First-principles data

- B14O (space group R3m): DFT (r2SCAN) total magnetic moment per atom 0.00 μB/atom
- Hf7C6O2 (space group P-3m1): DFT (r2SCAN) total magnetic moment per atom 0.00 μB/atom
- magnesium molybdate (space group Cmcm): DFT (r2SCAN) total magnetic moment per atom 0.00 μB/atom
- FeLa2LiO6 (space group R-3): r2SCAN+U total magnetic moment per atom 0.00 μB/atom
- Ac2O4Zn (space group Pnma): hybrid DFT (HSE06) total magnetic moment per atom 0.00 μB/atom
- Lu2UTiO8 (space group C2): hybrid DFT (HSE06) total magnetic moment per atom 0.00 μB/atom
- ordered W0.25Mo0.75 (space group Fm-3m): DFT (r2SCAN) total magnetic moment per atom 0.00 μB/atom
- CsO7Ta2Y (space group Pmc21): hybrid DFT (HSE06) total magnetic moment per atom 0.00 μB/atom
- AcGe3Tc (space group Pm-3n): DFT (r2SCAN) total magnetic moment per atom 0.00 μB/atom
- Co2Ga4Ni5Sb4 (space group R3m): r2SCAN+rVV10 total magnetic moment per atom 0.00 μB/atom
- AlFe3Pd5 (space group C2): DFT (r2SCAN) total magnetic moment per atom 1.15 μB/atom
- Co2NiSi6 (space group Immm): DFT (r2SCAN) total magnetic moment per atom 0.00 μB/atom